Formula & Case & Method & Remark & Vibrational frequency in the harmonic approximation [cm-1] \\
\hline
amorphous SiO2 with a surface OH density of 4.1 nm⁻² & band of the O-H stretch of OH bonded to Si (one mode per cell) at the reacting site before the step (O)2Hf(NEtMe)2* + H2O → (O)2Hf(NEtMe)(OH)* + HNEtMe (earlier: Hf(NEtMe)4 binds at O-H and loses NEtMe as HNEtMe, then the grafted group loses NEtMe as HNEtMe to another O-H), cell covering 1.5 square nanometres & DFT (PBEsol) & such values missed their lab check in r2SCAN+rVV10; one small patch, and a learned potential made the glass & 3729 \\